Computed values

Task: estimate the r2SCAN result for AuNiP [P4/nmm] (remark: without LO-TO splitting).
Answer: highest-frequency Γ mode without LO–TO splitting 342 cm^-1